First-principles data

r2SCAN run on YbCuAs2 [P4/nmm] finished: Yb 5d PDOS per atom integrated over occupied states = 2.1, Yb 4f PDOS per atom integrated over occupied states = 13.6, occupied Yb 4f band center relative to the Fermi level = -0.46 eV, Cu 3d PDOS per atom integrated over occupied states = 9.7, occupied Cu 3d band center relative to the Fermi level = -3.15 eV, As 4s PDOS per atom integrated over occupied states = 1.5
r2SCAN+rVV10 run on Sr2LaTe3 (strontium lanthanum telluride) [P-3m1] finished: La 5d PDOS per atom integrated over occupied states = 2.2, La 4f PDOS per atom integrated over occupied states = 0.2, occupied La 4f band center relative to the Fermi level = -2.60 eV, Te 5s PDOS per atom integrated over occupied states = 1.7, occupied Te 5s band center relative to the Fermi level = -12.02 eV, Te 5p PDOS per atom integrated over occupied states = 5.0
r2SCAN+rVV10 run on Ba2AgZnN (barium silver zinc nitride) [P2_1/m] finished: N 2p PDOS per atom integrated over occupied states = 4.7, occupied N 2p band center relative to the Fermi level = -2.21 eV
r2SCAN+rVV10 run on C20H20AsF6O4S12 [P-1] finished: C 2p PDOS per atom integrated over occupied states = 2.5, occupied C 2p band center relative to the Fermi level = -6.65 eV, H 1s PDOS per atom integrated over occupied states = 0.6, occupied H 1s band center relative to the Fermi level = -6.80 eV, As 4s PDOS per atom integrated over occupied states = 0.6, occupied As 4s band center relative to the Fermi level = -12.78 eV
r2SCAN run on Na3CuO2 (sodium copper oxide) [Ibam] finished: Cu 3d PDOS per atom integrated over occupied states = 9.6, occupied Cu 3d band centre relative to the VBM = -1.72 eV, O 2p PDOS per atom integrated over occupied states = 5.3, occupied O 2p band centre relative to the VBM = -2.84 eV
r2SCAN run on ZrCrAs2 (zirconium chromium arsenide) [P-3m1] finished: Zr 4d PDOS per atom integrated over occupied states = 3.0, occupied Zr 4d band center relative to the Fermi level = -2.64 eV, Cr 3d PDOS per atom integrated over occupied states = 4.9, occupied Cr 3d band center relative to the Fermi level = -2.32 eV, As 4s PDOS per atom integrated over occupied states = 1.6, occupied As 4s band center relative to the Fermi level = -11.26 eV
r2SCAN+rVV10 run on Rb2EuCl4 (rubidium europium chloride) [I4/mmm] finished: Cl 3p PDOS per atom integrated over occupied states = 5.6, occupied Cl 3p band centre relative to the VBM = -5.35 eV
r2SCAN+rVV10 run on K3BiAs6Se12 [P-3] finished: K 3p PDOS per atom integrated over occupied states = 6.0, occupied K 3p band centre relative to the VBM = -13.51 eV, Bi 6s PDOS per atom integrated over occupied states = 2.0, occupied Bi 6s band centre relative to the VBM = -10.11 eV, Bi 6p PDOS per atom integrated over occupied states = 2.3, As 4s PDOS per atom integrated over occupied states = 1.8
r2SCAN run on Hf-Zr-Ni-Cu compound HfZrNiCu [Amm2] finished: Hf 5d PDOS per atom integrated over occupied states = 3.1, occupied Hf 5d band center relative to the Fermi level = -2.27 eV, Zr 4d PDOS per atom integrated over occupied states = 3.2, occupied Zr 4d band center relative to the Fermi level = -2.13 eV, Ni 3d PDOS per atom integrated over occupied states = 8.8, occupied Ni 3d band center relative to the Fermi level = -2.40 eV
r2SCAN+U run on ZnW2O6 (zinc tungsten oxide) [Cc] finished: Zn 3d PDOS per atom integrated over occupied states = 9.9, occupied Zn 3d band centre relative to the VBM = -6.67 eV, W 5d PDOS per atom integrated over occupied states = 3.2, occupied W 5d band centre relative to the VBM = -5.40 eV, O 2p PDOS per atom integrated over occupied states = 5.0, occupied O 2p band centre relative to the VBM = -4.92 eV
r2SCAN run on Sc2CuSi3 (scandium copper silicide) [Fmmm] finished: Sc 3d PDOS per atom integrated over occupied states = 2.0, occupied Sc 3d band center relative to the Fermi level = -2.21 eV, Cu 3d PDOS per atom integrated over occupied states = 9.7, occupied Cu 3d band center relative to the Fermi level = -4.30 eV, Si 3p PDOS per atom integrated over occupied states = 3.2, occupied Si 3p band center relative to the Fermi level = -4.05 eV
r2SCAN+rVV10 run on C10H4N2S6 [P-1] finished: C 2p PDOS per atom integrated over occupied states = 2.4, occupied C 2p band centre relative to the VBM = -6.44 eV, H 1s PDOS per atom integrated over occupied states = 0.6, occupied H 1s band centre relative to the VBM = -6.45 eV, N 2p PDOS per atom integrated over occupied states = 3.4, occupied N 2p band centre relative to the VBM = -5.35 eV
r2SCAN run on CaLa2Cu4Si4 (calcium lanthanum copper silicide) [Immm] finished: La 5d PDOS per atom integrated over occupied states = 2.4, occupied La 5d band center relative to the Fermi level = -2.46 eV, La 4f PDOS per atom integrated over occupied states = 0.2, occupied La 4f band center relative to the Fermi level = -1.88 eV, Cu 3d PDOS per atom integrated over occupied states = 9.7, occupied Cu 3d band center relative to the Fermi level = -3.38 eV
r2SCAN run on Sc2Ru5AlSi2 (scandium ruthenium aluminum silicide) [P4/mbm] finished: Sc 3d PDOS per atom integrated over occupied states = 1.7, occupied Sc 3d band center relative to the Fermi level = -2.05 eV, Ru 4d PDOS per atom integrated over occupied states = 7.6, occupied Ru 4d band center relative to the Fermi level = -2.28 eV, Al 3p PDOS per atom integrated over occupied states = 2.1, occupied Al 3p band center relative to the Fermi level = -2.92 eV
r2SCAN run on Sc-Ni-In compound Sc2NiIn [P4/mmm] finished: In 5p PDOS per atom integrated over occupied states = 2.5, occupied In 5p band center relative to the Fermi level = -2.63 eV
r2SCAN run on La-Ir-Ga compound La2IrGa3 [Fmmm] finished: Ga 4s PDOS per atom integrated over occupied states = 1.1, occupied Ga 4s band center relative to the Fermi level = -6.53 eV, Ga 4p PDOS per atom integrated over occupied states = 2.2, occupied Ga 4p band center relative to the Fermi level = -2.37 eV